1. a-InGaZnO (In:Ga:Zn = 1:3:2), Zn atom (bonded to 5 O; 3.28 Å from the defect) at an O vacancy holding one H (charge +1; as H on metal; the missing O was bonded to 1 In, 1 Ga and 1 Zn; nearest metals Zn at 1.7 Å, Ga at 2.0 Å, In at 2.6 Å, Ga at 3.1 Å and Ga at 3.2 Å): r²SCAN (remark: not checked against measurements; a learned potential made the glass; without the cell's charged background, about 0.2 eV higher per unit of positive charge; with the core hole its sign may differ) initial-state chemical shift of the Zn 1s binding energy from its mean in the defect-free film -0.14 eV, Zn 1s BE shift (initial state only, same atom, defective minus pristine) -0.08 eV
2. S substituting for N at the 180° domain wall on (11$\bar{2}$0) in wurtzite AlN, IDB in the armchair configuration, defect charge q = +1, DW area of 107 Å² per defect: r²SCAN+rVV10 shortest bond distance around S at the energetically preferred domain-wall site 2.21 Å, Bader charge on S at the lowest-energy domain-wall site -1.74 e, distance from S to its nearest bonded neighbor in the preferred domain 2.21 Å, Q$_B$(S), lower-energy domain -1.74 e
3. α-cristobalite SiO$_2$(101) surface with 4.9 single silanol groups per nm², band of the O-H stretch of weakly hydrogen-bonded OH bonded to Si (the lower in wavenumber of 2 such; one mode per cell) at the reacting site after the step Hf-O-H* + ZrCl4 → Hf-O-ZrCl3* + HCl (earlier: HfCl4 binds at O-H and loses Cl as HCl, then H2O replaces the grafted group's Cl with OH, releasing HCl (three times)), lateral cell size 1.6 nm²: GGA-PBEsol (remark: not checked against measurements; the product may have lower forms; rough, from few k-points) absolute IR intensity A per cell (E ∥ surface, both directions summed) 290 km/mol
4. amorphous Al2O3, reaction Al-O + HCl → Al-Cl + H-O of one molecule with one Al-O bond, at one 1.88 Å bond picked for a low transition state, with the attacked Al bonded to 5 O, and the leaving O to 3 Al at angles of 94° and 131° to the bond, before the molecule comes: r²SCAN+rVV10 (remark: a learned potential made the glass) net Bader charge of the aluminum atom under attack 2.51 e, leaving O Bader charge -1.67 e